First-principles data

NaScS2 (R-3m) by DFT-r2SCAN -> crystal density 2.73 g/cc, decomposition energy (negative if stable) -168 meV atom⁻¹, crystal binding energy relative to isolated atoms 4.77 eV per atom